Simulation summary

| Compound | System | Functional | Remark | Result |
|---|---|---|---|---|
| free-standing rs-MgO(100) (bulk space group Fm-3m, thickness of 8 cation layers) | bare | r²SCAN+rVV10 | the same calculation in HSE06 missed its lab check; the k-mesh can miss a band edge | ionization energy from the bulk VBM averaged over both surfaces 5.46 eV |
| unsupported 4-cation-layer (100) slab cleaved from ferroelectric o-HfO₂ (Pca21) | polar axis c, bare | one-shot HSE06 on r²SCAN+rVV10 orbitals and geometries | not checked against measurements; the k-mesh can miss a band edge | ionization energy averaged over both surfaces 8.43 eV; average electron affinity (EA) of the top and bottom surfaces 2.83 eV; calculated bandgap (counting any surface states) 5.60 eV |
| free-standing cubic (P4̄3m) ZrO₂(111) slab with 3 cation layers | bare, held to its symmetry | HSE06 on r²SCAN+rVV10 geometries | this method missed its lab check; keeps its phase only while its symmetry is held; the k-mesh can miss a band edge | ionisation energy I from bulk Ev at the face with higher E_vac 8.33 eV; ionisation potential from the bulk valence band maximum at the lower-vacuum-level face 8.28 eV |
| (001) slab in vacuum with 3 cation layers cleaved from bulk θ-Al₂O₃ (space group C2/m) | indexed on a 11.8 × 2.9 × 5.6 Å cell, bare | HSE06 on r²SCAN+rVV10 geometries | not checked against measurements; the k-mesh can miss a band edge | ionization potential (IP) at the face with the higher vacuum level 7.71 eV; ionization potential (IP) at the face with the lower vacuum level 7.05 eV; electron affinity Eea of the termination with the higher vacuum energy 3.74 eV; electron affinity of the surface with the lower vacuum level 3.09 eV; calculated bandgap (counting any surface states) 3.96 eV |
| a free-standing (111) film of 5 cation layers cut from monoclinic (P21/c) Hf0.5Zr0.5O2 | Hf and Zr in alternate planes, with 1 HCl taken up on each face per 49 Å² cell | one-shot HSE06 on r²SCAN+rVV10 orbitals and geometries | this method missed its lab check; sensitive to the arrangement of H; the k-mesh can miss a band edge | ionisation energy I from bulk Ev at the face with higher E_vac 8.84 eV; ionisation potential from the bulk valence band maximum at the lower-vacuum-level face 8.81 eV |
| free-standing slab model of the anatase (I41/amd) TiO₂ (101) surface containing 4 cation layers | 2×1 cell, with 2 HF taken up on each face per 39 Å² cell | one-shot HSE06 on r²SCAN+rVV10 orbitals and geometries | this method missed its lab check; sensitive to the arrangement of H; the k-mesh can miss a band edge | ionization energy from the bulk VBM averaged over both surfaces 8.55 eV |